rSCAN gives a neutral bismuth vacancy defect (site 1 of 3) in Bi3SbSeTe5 (Cm) (30-atom cell) (remark: doubtful: the moment doesn't fit the electron count, so bands are partly filled on this k-mesh) a net spin moment of the cell of 0.778 μB and a largest spin moment on one atom of 0.159 μB. r2SCAN meta-GGA predicts that chlorine at the oxygen position (site 2 of 4) in Ba3O9Ta2Zr (P4/mmm) (1 in 18) has a substitution energy of 4.9 eV. r2SCAN+rVV10 predicts that neutral antisite antimony on the indium sublattice (site 2 of 4) in As2In8P5Sb (Amm2) (32-atom cell, from the pure elements) (remark: doubtful) has a defect formation energy of 2.0 eV. r2SCAN meta-GGA predicts that selenium at the oxygen position in pyrite-type O2Ru (1 in 32) has a density of states within about 0.4 eV of the Fermi level of 0.542 states/eV per atom. HISS gives a (010)-oriented surface of ClHNiO (R3m) (4.9 Å film) a net moment of 0.5 μB/atom. vdW-DF-cx predicts that a 2D form of OPb (P6_3mc) (1 layer) has a mean electron mass of 0.59 m_e. r2SCAN meta-GGA gives CoGe2IrTa2 (Pmc2_1) a density of 14.31 g/cm³, a mean distance to the nearest neighbour of 2.468 Å, a lattice constant a of 3.789 Å, a lattice constant b of 7.277 Å, a lattice constant c of 6.382 Å and a mean distance from Co to its 4 nearest neighbours of 2.375 Å. HSE06 hybrid DFT predicts that a neutral Sb-on-Al antisite (site 2 of 2) in GaAl4As3Sb2 (I-4m2) (30-atom cell) has a mean outward shift of the defect site's first shell of neighbours of 0.251 Å and a largest shift of a host atom of 0.347 Å. MACE-MPA-0 (machine-learned potential) gives AlCoNb (Pnma) a lowest optical phonon at the zone centre (negative if imaginary) of 78.06 cm⁻¹. MS0 predicts that TmIn3 (Pm-3m) has a net moment of 0.4 μB/atom. TM predicts that a (010)-oriented surface of CdSe6Sn5 (C2/m) (18.8 Å film) (remark: doubtful: it includes the strain energy of another functional's geometry) has a surface energy of 0.4 J/m2. GGA-PBEsol predicts that a (110)-oriented surface of Cu2RuSc8 (C2/m) (13.4 Å film) has a calculated band gap of 0.0 eV. HISS predicts that a (110)-oriented surface of Nb2Ta2Ti (C2/m) (13.0 Å film) has a calculated band gap of 0.0 eV. GGA-PBEsol predicts that a (010)-oriented surface of Al3Au2NiSc2Zr (Amm2) (18.7 Å film) has a surface energy of 1.8 J/m2. r2SCAN-L predicts that a neutral Sc vacancy (next to 8 Mg and 4 Sc) in Mg3Sc4Hf (P4/mmm) (32-atom cell) has a density of states within about 0.4 eV of the Fermi level of 1.127 states/eV per atom. r2SCAN meta-GGA predicts that BiIrSe (P2_1/c) has a volume of 22 Å³/atom. HISS+SOC gives Ge substituting for Bi (site 2 of 2) in BaBiO3 (P-1) (1 in 6) a density of states within about 0.4 eV of the Fermi level of 0.051 states/eV per atom. GGA-PBEsol gives the (110) surface of Mg2MnGaN4 (Pmn21) (8.5 Å film) an electron affinity of 3.2 eV. GGA-PBEsol predicts that the (001) surface of CaAs2 (Pnma) (10.4 Å film) has a work function of 3.5 eV. r2SCAN meta-GGA predicts that tantalum at the titanium position in Mo5Nb2Ti (I4/mmm) (1 in 4) has a density of states within about 0.4 eV of the Fermi level of 0.706 states/eV per atom. DD-r2SCANH predicts that palladium at the tungsten position (site 1 of 2) in monoclinic O3W (P2_1/c) (1 in 8) has a calculated gap between filled and empty levels of 1.161 eV and a largest spin moment on one atom of 0.648 μB. WC predicts that Al2CaRh2 (P4/mbm) has a calculated band gap of 0.0 eV. HSE12 predicts that tungsten at the vanadium position (site 2 of 2) in C2InSbV4 (P-6m2) (1 in 16) has a density of states within about 0.4 eV of the Fermi level of 0.411 states/eV per atom. DFT-LDA gives a (110)-oriented surface of GaIn2Te3 (I4/mmm) (12.1 Å film) a work function of 4.7 eV.